| Compound | System | Theory | Remark | Thermodynamic charge transition level ε(+1/0) referenced to the Si0.75Ge0.25 valence band maximum [eV] |
|---|---|---|---|---|
| Si dangling bond (backed by two Si and one O) with added O near the interface of SiO2 on Si0.75Ge0.25(001) strained to Si | at a depth of 0.8 Å in the Si0.75Ge0.25 from interface 2 | HISS | one site in one model; one charge is only metastable; a lower structure may be missing; the passivant also bonds to other atoms; the same calculation in HSE06 missed its lab check | -0.06 |